{"formula": "H–Si(100)(2×1) with one Si–H bond per dimer atom", "case": "Cl atom (bonded to Si of the surface) of the adsorbed product of the step Si-H* + MoCl5 → Si-Cl* + MoHCl4, θ = 0.85 nm⁻²", "xc": "HSE06 ΔSCF on r2SCAN+rVV10 geometries", "remark": "the product may have lower forms", "core-level Cl 2p3/2 binding energy (from the vacuum level of the adsorbate-free surface, calibrated to one measured line) [eV]": 203.77}
{"formula": "(101)-oriented α-cristobalite SiO2 with 4.9 × 10¹⁴ surface Si-CH3 groups/cm²", "case": "Cl atom (bonded to Si of the surface) of reacted Cl2 (split into CH3Cl (with CH3 from the slab, with no bond to the surface) and Cl (on Si)), θ = 0.61 nm⁻²", "xc": "PBEsol ΔSCF on r2SCAN+rVV10 geometries", "remark": "its lab check passed, but had no case like this; other products may be lower", "core-level Cl 2p3/2 binding energy (from the vacuum level of the adsorbate-free surface, calibrated to one measured line) [eV]": 204.86}